DFT results

Calculations on $\mathrm{Ga_{i}}$ in InGa$_{3}$As$_{4}$ (P$\bar{4}$3m, #215) with a hydrogen-like model (on r2SCAN+rVV10's band mass) (remark: a hydrogen-like estimate) yield a defect's donor level by DD-RSH-CAM, below the conduction-band bottom of 0.00 eV.
With r²SCAN, we obtain for LiInGe2O6 (Pbca) a net magnetic moment of 0.00 μB/atom.